Computed values

RPBE//r²SCAN+rVV10 gives the reaction SiH2* → SiH* + H* (decomposition of an adsorbed fragment; the group's H moves to a surface Si atom that is bonded to its site) bridging neighbouring atoms of two dimers in one row (Si and Si) on otherwise clean Si(001)-2×1, with one P atom in the nearest like top site that isn't bonded to the site (2.36 nm² cell) (remark: not checked against measurements) a ΔE<sub>rxn</sub>, product at the best site found of -0.42 eV.
optB88-vdW//rev-vdW-DF2 predicts that the step in which adsorbed CHC and adsorbed O react to give adsorbed C2 and adsorbed OH on Ru(0001) (remark: not checked against measurements) has a reaction energy with each species adsorbed separately of 1.22 eV.